{"compound": "ScPdP", "space_group": "Pnma, no. 62", "method": "PBEsol", "bulk elastic modulus [GPa]": 155}
{"compound": "Ga4AlN2AsP2", "space_group": "Pm, no. 6", "method": "SevenNet-l3i5 (machine-learned potential)", "bulk elastic modulus [GPa]": 88}
{"compound": "Ta2CoSi2", "space_group": "C2/m", "method": "PBEsol", "bulk elastic modulus [GPa]": 235}
{"compound": "ZnCdSi2As4", "space_group": "I-4, no. 82", "method": "SevenNet-l3i5 (machine-learned potential)", "bulk elastic modulus [GPa]": 61}
{"compound": "Cd4ZnSeTe4", "space_group": "R3m, no. 160", "method": "SevenNet-0 (machine-learned potential)", "bulk elastic modulus [GPa]": 36}
{"compound": "TiCrCo10", "space_group": "P1, no. 1", "method": "PET-OMat-S (machine-learned potential)", "bulk elastic modulus [GPa]": 166}
{"compound": "Ta3W4Cr", "space_group": "P4/mmm", "method": "PET-OMat-S (machine-learned potential)", "bulk elastic modulus [GPa]": 248}
{"compound": "MgZr3N4", "space_group": "I4/mmm, no. 139", "method": "MACE-MPA-0 (machine-learned potential)", "bulk elastic modulus [GPa]": 209}
{"compound": "Y4InS3", "space_group": "I4/mmm, no. 139", "method": "PBEsol", "bulk elastic modulus [GPa]": 82}
{"compound": "AgIn4AlTe8", "space_group": "P-42m, no. 111", "method": "LDA", "bulk elastic modulus [GPa]": 36}
{"compound": "Pt4Zn3Au", "space_group": "Fmm2, no. 42", "method": "r²SCAN", "bulk elastic modulus [GPa]": 186}
{"compound": "Ga8As3PSb4", "space_group": "R-3m, no. 166", "method": "MACE-MPA-0 (machine-learned potential)", "bulk elastic modulus [GPa]": 53}
{"compound": "La4N2O3", "space_group": "C2/m, no. 12", "method": "SevenNet-0+D3(BJ) (machine-learned potential)", "bulk elastic modulus [GPa]": 81}
{"compound": "V4MoSn", "space_group": "Amm2, no. 38", "method": "MACE-MPA-0 (machine-learned potential)", "bulk elastic modulus [GPa]": 162}
{"compound": "Ba2Ag5BiS6", "space_group": "C2/m, no. 12", "method": "MACE-MPA-0 (machine-learned potential)", "bulk elastic modulus [GPa]": 52}
{"compound": "RhPdAs", "space_group": "P4/nmm, no. 129", "method": "PBEsol", "bulk elastic modulus [GPa]": 182}
{"compound": "BaSr2CaO4", "space_group": "P4/mmm, no. 123", "method": "PBEsol", "bulk elastic modulus [GPa]": 92}
{"compound": "Zr4Co", "space_group": "Ibam", "method": "PBEsol", "bulk elastic modulus [GPa]": 104}
{"compound": "RbCl2F", "space_group": "P4/mmm", "method": "PET-MAD-S 1.6 (machine-learned potential)", "bulk elastic modulus [GPa]": 22}
{"compound": "SrGe2Sb2", "space_group": "C2/m, no. 12", "method": "r²SCAN", "bulk elastic modulus [GPa]": 41}
{"compound": "Mg3Zn3S4Se2", "space_group": "Cm, no. 8", "method": "MACE-MPA-0 (machine-learned potential)", "bulk elastic modulus [GPa]": 57}
{"compound": "Y2Ge5", "space_group": "Pmmn, no. 59", "method": "PET-OMat-S (machine-learned potential)", "bulk elastic modulus [GPa]": 73}
{"compound": "ordered Al0.5Ga0.5Te", "space_group": "Cm, no. 8", "method": "rVV10", "remark": "doubtful: it relaxed to a cell whose proportions differ from the given one's by over 8%", "bulk elastic modulus [GPa]": 26}
{"compound": "HfTa3Sb4", "space_group": "R3, no. 146", "method": "r²SCAN", "bulk elastic modulus [GPa]": 145}
{"compound": "VPt12Pd3", "space_group": "P4/mmm, no. 123", "method": "PBEsol", "bulk elastic modulus [GPa]": 272}
{"compound": "HfZrMoS6", "space_group": "P312", "method": "r²SCAN+D3(BJ)", "bulk elastic modulus [GPa]": 42}
{"compound": "Zr2Sn3S7Se3", "space_group": "Cm, no. 8", "method": "rVV10", "bulk elastic modulus [GPa]": 34}
{"compound": "Bi2Te2O7", "space_group": "C2/m", "method": "PBEsol", "bulk elastic modulus [GPa]": 37}
{"compound": "Sn4PtS8Se2", "space_group": "P3m1, no. 156", "method": "rVV10", "bulk elastic modulus [GPa]": 39}
{"compound": "Li2Mn2TiSe6", "space_group": "P-31m, no. 162", "method": "MACE-MPA-0 (machine-learned potential)", "bulk elastic modulus [GPa]": 42}
{"compound": "AgAlSiTe4", "space_group": "I-4, no. 82", "method": "PBEsol", "bulk elastic modulus [GPa]": 34}
{"compound": "HfNbSn", "space_group": "I4/mmm, no. 139", "method": "PBEsol", "bulk elastic modulus [GPa]": 137}